Calculated properties

* BOF (space group Pbca): r2SCAN meta-GGA ion-clamped dielectric constant 2.17, lowest optical phonon frequency at Γ 25 cm-1, frequency of the highest optical mode at the Γ point (LO–TO splitting included) 1415 cm-1
* NiWO(PO$_4$)$_2$ (space group Pnma): HSE06, on the structure from r2SCAN+U ion-clamped dielectric constant 3.16
* InSi$_2$P (space group P2$_1$/m): r2SCAN meta-GGA ion-clamped dielectric constant 11.22
* La$_4$Ni$_2$HfTiO$_{12}$ (space group P-1): HSE06, on the structure from r2SCAN+U ion-clamped dielectric constant 4.72
* tantalum dioxide bromide (TaO$_2$Br) (space group P6/mmm): r2SCAN meta-GGA ion-clamped dielectric constant 3.37, lowest optical phonon frequency at Γ 21 cm-1, frequency of the highest optical mode at the Γ point (LO–TO splitting included) 931 cm-1, mean polar phonon frequency 101 cm-1
* CsScSnS$_4$ (space group C2/m): HSEsol ion-clamped dielectric constant 4.78, lowest optical phonon frequency at Γ 46 cm-1, frequency of the highest optical mode at the Γ point (LO–TO splitting included) 384 cm-1
* Ba$_2$Zn$_5$O$_7$ (space group Pmn2$_1$): r2SCAN meta-GGA ion-clamped dielectric constant 4.20, lowest optical phonon frequency at Γ 18 cm-1, frequency of the highest optical mode at the Γ point (LO–TO splitting included) 663 cm-1, mean polar phonon frequency 192 cm-1
* Na3Li2Cu3Ti4O12 (space group P-1): r2SCAN+U ion-clamped dielectric constant 4.95, lowest optical phonon frequency at Γ 72 cm-1, frequency of the highest optical mode at the Γ point (LO–TO splitting included) 774 cm-1, lowest polar phonon frequency 141 cm-1, static birefringence 2.45
* sodium tantalum oxide (NaTaO$_3$) (space group R3c): r2SCAN meta-GGA ion-clamped dielectric constant 4.61, lowest optical phonon frequency at Γ 76 cm-1, frequency of the highest optical mode at the Γ point (LO–TO splitting included) 954 cm-1, mean polar phonon frequency 105 cm-1
* gallium orthovanadate (GaVO$_4$) (space group P3$_1$21): r2SCAN meta-GGA ion-clamped dielectric constant 3.26, lowest optical phonon frequency at Γ 31 cm-1, frequency of the highest optical mode at the Γ point (LO–TO splitting included) 1001 cm-1
* strontium metaborate (SrB$_2$O$_4$) (space group Pccn): r2SCAN0 ion-clamped dielectric constant 2.59, lowest optical phonon frequency at Γ 50 cm-1, frequency of the highest optical mode at the Γ point (LO–TO splitting included) 1471 cm-1
* Ga3Al2As5 (space group C2): HSEsol ion-clamped dielectric constant 9.65, lowest optical phonon frequency at Γ 96 cm-1, frequency of the highest optical mode at the Γ point (LO–TO splitting included) 383 cm-1
* Ba$_2$Cd(BO$_3$)$_2$ (space group Ccce): r2SCAN0 ion-clamped dielectric constant 2.75, lowest optical phonon frequency at Γ 26 cm-1, frequency of the highest optical mode at the Γ point (LO–TO splitting included) 1428 cm-1
* NbVO5 (space group P21/c): r2SCAN+U ion-clamped dielectric constant 4.87
* SnTa$_2$MoSe$_3$S$_3$ (space group P6$_3$): HSEsol ion-clamped dielectric constant 12.44, lowest optical phonon frequency at Γ 31 cm-1, frequency of the highest optical mode at the Γ point (LO–TO splitting included) 405 cm-1, average Mo BEC -3.27 e, highest principal index of refraction 3.71
* KTlRe$_2$O$_8$ (space group P1): r2SCAN meta-GGA ion-clamped dielectric constant 3.02, lowest optical phonon frequency at Γ 26 cm-1, frequency of the highest optical mode at the Γ point (LO–TO splitting included) 1002 cm-1
* Mg2Ti3O8 (space group P4332): PBE0 ion-clamped dielectric constant 3.90, lowest optical phonon frequency at Γ 121 cm-1, frequency of the highest optical mode at the Γ point (LO–TO splitting included) 833 cm-1
* Na$_2$AgAuS$_2$ (space group C2/m): r2SCANh ion-clamped dielectric constant 5.09, lowest optical phonon frequency at Γ 46 cm-1, frequency of the highest optical mode at the Γ point (LO–TO splitting included) 356 cm-1
* Bi2O3 (space group C2/m): r2SCANh ion-clamped dielectric constant 6.44, lowest optical phonon frequency at Γ -120 cm-1, frequency of the highest optical mode at the Γ point (LO–TO splitting included) 568 cm-1
* johannsenite (CaMnSi$_2$O$_6$): HSE06, on the structure from r2SCAN+U ion-clamped dielectric constant 2.96
* Rb3KBa4Ti4Nb4O24 (space group R3m): r2SCAN meta-GGA ion-clamped dielectric constant 5.02, lowest optical phonon frequency at Γ 94 cm-1, frequency of the highest optical mode at the Γ point (LO–TO splitting included) 829 cm-1, mean polar phonon frequency 232 cm-1
* Hg$_3$CdGa$_2$S$_2$Cl$_6$ (space group P-1): HSEsol ion-clamped dielectric constant 4.36, lowest optical phonon frequency at Γ 26 cm-1, frequency of the highest optical mode at the Γ point (LO–TO splitting included) 404 cm-1
* La2CuSbS5 (space group Pnma): r2SCAN meta-GGA ion-clamped dielectric constant 10.68
* AlCr$_2$Nb$_3$O$_{12}$ (space group P2/c): PBEsol+U ion-clamped dielectric constant 6.12, lowest optical phonon frequency at Γ 84 cm-1, frequency of the highest optical mode at the Γ point (LO–TO splitting included) 831 cm-1, static birefringence 1.55, lowest polar phonon frequency 200 cm-1
* ScNb$_3$O$_6$ (space group P6$_3$/mcm): r2SCANh ion-clamped dielectric constant 8.97, lowest optical phonon frequency at Γ 86 cm-1, frequency of the highest optical mode at the Γ point (LO–TO splitting included) 740 cm-1
* low tridymite (silicon dioxide) (space group Cc): r2SCAN meta-GGA ion-clamped dielectric constant 2.16, lowest optical phonon frequency at Γ 24 cm-1, frequency of the highest optical mode at the Γ point (LO–TO splitting included) 1275 cm-1, mean polar phonon frequency 543 cm-1; vs experiment: SiO2 (amorphous): electronic permittivity 2.13
* BeSiP$_2$ (space group P-4m2): r2SCAN meta-GGA ion-clamped dielectric constant 8.68, lowest optical phonon frequency at Γ 199 cm-1, frequency of the highest optical mode at the Γ point (LO–TO splitting included) 629 cm-1, mean polar phonon frequency 393 cm-1
* V2Mo3O14 (space group Pmn21): r2SCAN+U ion-clamped dielectric constant 5.32, lowest optical phonon frequency 34 cm-1, frequency of the highest optical mode at the Γ point (LO–TO splitting included) 1063 cm-1, highest principal index of refraction 2.55, largest principal value of Z*(Mo) 10.58 e
* Cs$_3$ReO$_5$ (space group P2$_1$2$_1$2$_1$): r2SCAN0 ion-clamped dielectric constant 2.59, lowest optical phonon frequency at Γ 11 cm-1, frequency of the highest optical mode at the Γ point (LO–TO splitting included) 921 cm-1
* Ta2VO6 (space group P42/mnm): HSEsol ion-clamped dielectric constant 5.83, lowest optical phonon frequency at Γ 47 cm-1, frequency of the highest optical mode at the Γ point (LO–TO splitting included) 880 cm-1, largest principal value of Z*(Ta) 8.67 e, highest principal index of refraction 2.58
* InGeSiP (space group Pmm2): r2SCAN meta-GGA ion-clamped dielectric constant 11.83
* TiSnF$_6$ (space group P1): r2SCAN meta-GGA ion-clamped dielectric constant 2.92, lowest optical phonon frequency at Γ 36 cm-1, frequency of the highest optical mode at the Γ point (LO–TO splitting included) 721 cm-1, mean polar phonon frequency 67 cm-1